Crystal; Space group; Case; Functional; Result
triclinic Be6Nb8V; P1; closely spaced impurity pair; r2SCAN; "mean density of states in a window of roughly ±0.4 eV centred on EF 0.923 states/eV per atom; pair association energy (negative favors association) 0.240 eV"
tetragonal Y4Ni2AlGa; P4/mmm; -; LDA; mean density of states in a window of roughly ±0.4 eV centred on EF 0.661 states/eV per atom
monoclinic Hf5Zr2N2; C2/m; C at the N position (C(N)), 1/8 substitution; HSE06; mean density of states in a window of roughly ±0.4 eV centred on EF 0.631 states/eV per atom
trigonal Mg2Ge; P31m; Pb at the Mg position (Pb(Mg)) (4-fold site), 1/18 substitution; r2SCAN+rVV10; mean density of states in a window of roughly ±0.4 eV centred on EF 0.251 states/eV per atom